DFT results

OH- and H-passivated Si(100)-2×1 with one of each per dimer, lined up on opposite sides of the dimer row, reaction O-H* + BCl3 → O-BCl2* + HCl (first ligand exchange), periodic cell with a 1.18 nm² cross section
functional: transition-state theory on HSE06-D3(BJ)//r2SCAN+rVV10 with a ωB97M-V cluster correction
remark: r2SCAN+rVV10 missed its lab check on barriers
log10 of the rate of crossing the barrier in s⁻¹ (from the gas at 1 Torr, per free site, 200 °C): 1.1
log10 of the rate of crossing the barrier in s⁻¹ (from the gas at 1 Torr, per free site, 300 °C): 1.0
log10 of the rate of crossing the barrier in s⁻¹ (from the gas at 1 Torr, per free site, 400 °C): 1.0
log10 of the rate constant of crossing the barrier in s⁻¹ (from the adsorbed state, 100 °C): -1.1
log10 of the rate constant of crossing the barrier in s⁻¹ (from the adsorbed state, 200 °C): 2.0
log10 of the rate constant of crossing the barrier in s⁻¹ (from the adsorbed state, 300 °C): 3.9

α-cristobalite SiO2(101) with 4.9 single silanols per nm², reaction O-HfCl3* + NH3 → O-HfCl2(NH2)* + HCl (co-reactant's ligand exchange; following O-H* + HfCl4 → O-HfCl3* + HCl; the grafted Hf is bonded to one O and one OH of the surface), 1.63 nm² cell
functional: transition-state theory on rev-vdW-DF2//r2SCAN+rVV10
remark: r2SCAN+rVV10 missed its lab check on barriers; the products lie above the transition state; the saddle may be that of another motion
log10 of the rate of crossing the barrier in s⁻¹ (from the gas at 1 Torr, per free site, 300 °C): -1.6
log10 of the rate of crossing the barrier in s⁻¹ (from the gas at 1 Torr, per free site, 400 °C): -0.8
log10 of the rate constant of crossing the barrier in s⁻¹ (from the adsorbed state, 100 °C): -7.6
log10 of the rate constant of crossing the barrier in s⁻¹ (from the adsorbed state, 200 °C): -2.9
log10 of the rate constant of crossing the barrier in s⁻¹ (from the adsorbed state, 300 °C): 0.2
log10 of the rate constant of crossing the barrier in s⁻¹ (from the adsorbed state, 400 °C): 2.3

clean Si(001)-(2×1), reaction C2H2(g) → C2H2* (addition to dangling bonds; one C atom bonds to each site) at the two atoms of one dimer (bare Ge and bare Ge), 2.36 nm² slab cell
functional: transition-state theory on rev-vdW-DF2//r2SCAN+rVV10
remark: r2SCAN+rVV10 missed its lab check on barriers
log10 of the rate of crossing the barrier in s⁻¹ (from the gas at 1 Torr, per free site, 400 °C): 4.5
log10 of the rate of crossing the barrier in s⁻¹ (from the gas at 1 Torr, per free site, 600 °C): 4.1
log10 of the rate of crossing the barrier in s⁻¹ (from the gas at 1 Torr, per free site, 800 °C): 3.9
log10 of the rate of crossing the barrier in s⁻¹ (from the gas at 1 Torr, per free site, 1000 °C): 3.8
log10 of the rate constant of crossing the barrier in s⁻¹ (from the adsorbed state, 400 °C): 10.4
log10 of the rate constant of crossing the barrier in s⁻¹ (from the adsorbed state, 600 °C): 10.7